Formula & Space group & Case & Functional & Result \\
\hline
FePt2Zn & P4/mmm & (110) surface, 3.9 Å film & PBEsol+DMFT & largest lasting magnetic moment of any d shell in the paramagnetic regime 2.884 μ_B; maximum instantaneous local moment of a d shell 3.014 μ_B \\
Ba2GeSe4 & P21/m & - & optB88-vdW & theoretical largest eigenvalue gap in the neighborhood of the Fermi level 1.566 eV; theoretical energy separation between the highest filled and lowest empty states 1.566 eV \\